Q: What does harmonic transition-state theory on rev-vdW-DF2 give for the reaction Ru(cymene)(chd)* → Ru(cymene)* + chd* on Ru(10-15) precovered with 5.9 NH per nm² (1.69 nm² cell, chd: 1,3-cyclohexadiene, cymene: p-cymene) (remark: this method missed its lab check on clean surfaces' barriers; the layer rearranges into a higher form than its reference, and a lower one may exist; an adsorbate's ring lies on the surface, and has nearly left its metal; an adsorbed state may be short-lived; the search may have missed a lower arrangement of the layer; may be too fast, as any rise to the separated fragments isn't counted)?
A: The log10(k<sub>1</sub>/s⁻¹), forward step, T = 200 °C is 10.6, the log10(k<sub>1</sub>/s⁻¹), forward step, T = 300 °C is 11.1 and the log10(k<sub>1</sub>/s⁻¹), forward step, T = 400 °C is 11.4.

Q: What does harmonic transition-state theory on rev-vdW-DF2 give for CHCHCCHCCH(ads) → CHCCHCCHC(ads) + H(ads) on the Rh(100) surface (remark: this method missed its lab check on barriers)?
A: The log10(k<sub>1</sub>/s⁻¹), forward step, T = 200 °C is 7.1, the log10(k<sub>1</sub>/s⁻¹), forward step, T = 300 °C is 8.2, the log10(k<sub>1</sub>/s⁻¹), forward step, T = 400 °C is 9.0 and the lg(k<sub>rev</sub>/s⁻¹) at 300 °C, site-normalised, unit coverages is 7.0.